Crystal, Symmetry, Method, Calculated band gap [eV]
In2PO5, P-1, HSE06@PBE, 3.26
Si2GeSb4, P21/m, HSE06 hybrid DFT, 0.00